formula  symmetry  case  functional  work function [eV]
Au-Ag-Cu compound Au3AgCu2  P4/mmm, #123  (110)-oriented surface, 8.0 Å film  DFT-r2SCAN  4.82
Ba-Ir-Pd-In compound Ba2IrPdIn4  Amm2, #38  (010)-oriented surface, 9.0 Å film  DFT-PBEsol  3.36
Ta2S (tantalum sulfide)  P4/nmm, #129  two-dimensional (2D) nanosheet, 1 layer  OFR2  3.65
CrMo2CN2  P-6m2, #187  (11-20)-oriented surface, 8.5 Å film  BLYP  3.89